MgCrVO4 (space group Imma) | HSE06 | largest unsigned sphere-projected magnetic moment among chromium sites: 2.47 μB | largest unsigned sphere-projected magnetic moment among vanadium sites: 1.53 μB
monoclinic Pr3ReO8 (space group P21/c) | r2SCAN | minimum Re–O interatomic distance: 1.81 Å | minimum Pr–O interatomic distance: 2.29 Å
Ba3As2S7 (space group C2/c) | r²SCAN+rVV10 | first-neighbor distance r(S–S): 2.07 Å | minimum As–S interatomic distance: 2.21 Å | minimum Ba–S interatomic distance: 3.14 Å
C32H22Cd2N6O14 (space group P-1) | r²SCAN+rVV10 | mean Bader charge on cadmium atoms: 1.41 e | mean Bader charge on carbon atoms: 0.43 e | mean Bader charge on oxygen atoms: -1.03 e | mean Bader charge on nitrogen atoms: -0.75 e | mean Bader charge on hydrogen atoms: 0.11 e
rhombohedral Rh3IrB3 (space group R-3), 193Ir Mössbauer parameters | r2SCAN | isomer shift (IS) at the Ir site relative to Ir metal: -0.46 mm/s
orthorhombic LiPbMnO4 (space group Imma) | r²SCAN+U | electric field gradient V_zz at Li: 0.09 ×10²¹ V/m² | Li-site field-gradient asymmetry parameter: 0.67 | Li quadrupolar coupling constant C_Q (absolute value): 0.087 MHz | highest Li NQR frequency: 0.047 MHz | electric field gradient V_zz at Pb: -21.0 ×10²¹ V/m² | Pb-site field-gradient asymmetry parameter: 0.96
rhombohedral LuZn3GaO6 (space group R3m) | r2SCAN | Ga 4s orbital occupancy per atom: 0.5 | barycentre of the filled part of the Ga 4s band referenced to the valence band edge E_v: -6.49 eV | Ga 4p orbital occupancy per atom: 0.8 | barycentre of the filled part of the Ga 4p band referenced to the valence band edge E_v: -4.48 eV | O 2p orbital occupancy per atom: 5.2 | barycentre of the filled part of the O 2p band referenced to the valence band edge E_v: -2.78 eV
tetragonal Fe4Pt5Zn (space group P4/mmm) | r2SCAN | bulk modulus: 214 GPa
orthorhombic La3CuAg (space group Cmcm) | r2SCAN | density of states at the Fermi level: 0.89 per eV per atom
monoclinic Y6Sb2Te3Se (space group C2/m) | r²SCAN+rVV10 | N(E_F) including spin-orbit coupling: 0.37 per eV per atom
Si2ON2 (space group Cmc21) | r²SCAN shifted to the HSE06 gap | refractive index in the long-wavelength limit: 1.75 | high-frequency dielectric constant: 3.07 | refractive index at a wavelength of 589 nm: 1.77 | long-wavelength birefringence: 0.079 | birefringence at 589 nm: 0.083 | Abbe number (ν_d): 64; vs expt.: refractive index 1.74 (sinoite, at 589 nm, least principal value)
monoclinic ScZr3Mn8 (space group Cm) | r2SCAN | first-neighbor distance r(Mn–Mn): 2.51 Å | minimum Sc–Mn interatomic distance: 2.95 Å | minimum Zr–Mn interatomic distance: 2.95 Å
rhombohedral NaMn(CN)3 (space group R-3) | r2SCAN | bulk modulus: 35 GPa
hexagonal Sc4SiN2S (space group P-6m2) | r2SCAN | ε_2 at 3 eV excluding the intraband (Drude) term: 7.5 | ε_2 at 5 eV excluding the intraband (Drude) term: 7.2
RbNpO2(CO3) (space group Pmn21) | r²SCAN+U | formation enthalpy: -2.5 eV per atom
tetragonal Cu3Au12Al (space group P4/mmm) | r2SCAN | mean Bader charge on copper atoms: 0.41 e | mean Bader charge on gold atoms: -0.25 e | mean Bader charge on aluminum atoms: 1.71 e